First-principles data

Compound & Case & Method & Remark & Result \\
\hline
the reaction HCOOH* + I* → HCOO* + HI* on Mo(321) precovered with 5.4 I per nm² & 1.11 nm² cell & rev-vdW-DF2 & this method missed its lab check on clean surfaces' barriers; the layer rearranges into a higher form than its reference, and a lower one may exist; the path's real top is probably higher; only an estimate, as no saddle converged & activation barrier from the separately adsorbed reactants 0.74 eV; reverse activation barrier from the separately adsorbed products 0.30 eV \\
reaction Ir(EtCp)(CO)2* + O* → Ir(EtCp)(CO)* + CO2* on Ir(111) precovered with 7.4 O per nm² & simulation cell of 1.61 nm² in the surface plane & rev-vdW-DF2 & this method missed its lab check on clean surfaces' barriers & activation barrier from the separately adsorbed reactants 1.78 eV \\